compound & space group & case & functional & result \\
\hline
KGdSeTe & R3m & +1.5% equibiaxial strain in (0001) & PBE & lattice parameter a 4.461 Å; length of lattice vector c 23.69 Å; ρ 4.916 g/cm^3; mean NN distance 3.119 Å; shortest Gd nearest-neighbour distance 2.965 Å; maximum distance from Gd to its first-shell neighbors 3.136 Å \\
MoReS2Se2 & - & 2D sheet & PBE & lattice parameter a 3.189 Å; lattice constant b 5.651 Å; mean NN distance 2.438 Å; height difference Δz between the highest and lowest atoms 3.424 Å; shortest Re nearest-neighbour distance 2.372 Å; maximum distance from Re to its first-shell neighbors 2.550 Å \\